Formula, Method, Remark, Result
Si₀.₆₉P₀.₁₆B₀.₁₅Ox glass, r²SCAN+rVV10, a learned potential made the glass; the cells have voids, average Born dynamical charge of boron 2.24 e; average Born dynamical charge of oxygen -1.56 e; average Born dynamical charge of phosphorus 3.40 e; average Born dynamical charge of silicon 3.25 e
amorphous Nb92La8 oxide, r²SCAN+rVV10, a learned potential made the glass, average Born dynamical charge of lanthanum 4.85 e; average Born dynamical charge of niobium 6.15 e; average Born dynamical charge of oxygen -2.50 e
amorphous As20Ge20Se33Te27, r²SCAN+rVV10, a learned potential made the glass, average Born dynamical charge of arsenic 1.01 e; average Born dynamical charge of germanium 2.31 e; average Born dynamical charge of selenium -1.44 e; average Born dynamical charge of tellurium -0.70 e
ZnWGaOx glass (Zn:W:Ga = 77:14:9), r²SCAN+rVV10, a learned potential made the glass, average Born dynamical charge of gallium 2.90 e; average Born dynamical charge of oxygen -2.02 e; average Born dynamical charge of tungsten 5.28 e; average Born dynamical charge of zinc 2.17 e
Si₀.₃₇Y₀.₃₄Hf₀.₂₉Ox glass, r²SCAN+rVV10, a learned potential made the glass, average Born dynamical charge of hafnium 4.64 e; average Born dynamical charge of oxygen -2.10 e; average Born dynamical charge of silicon 3.25 e; average Born dynamical charge of yttrium 3.79 e
Ta₀.₅₉Al₀.₄₁Ox glass, r²SCAN+rVV10, a learned potential made the glass, average Born dynamical charge of aluminum 3.18 e; average Born dynamical charge of oxygen -2.15 e; average Born dynamical charge of tantalum 5.39 e
amorphous Ti72Si28 oxide, r²SCAN+rVV10, a learned potential made the glass, average Born dynamical charge of oxygen -2.31 e; average Born dynamical charge of silicon 3.94 e; average Born dynamical charge of titanium 4.89 e
AlLaScOx glass (Al:La:Sc = 62:31:7), r²SCAN+rVV10, a learned potential made the glass, average Born dynamical charge of aluminum 2.71 e; average Born dynamical charge of lanthanum 3.98 e; average Born dynamical charge of oxygen -2.11 e; average Born dynamical charge of scandium 3.49 e